Calculated properties

W randomly substituted for Ti in TiSi2 (space group Fddd) (defect-to-lattice-site ratio 6.2:100, corresponding to 19% of the titanium positions) was studied in DFT-PBEsol, where its root-mean-square displacement of the atoms from their lattice sites equals 0.02 Å and its largest principal strain against the perfect crystal at equal volume (in any cell, uncertain by up to 2 points) equals 0.3 %.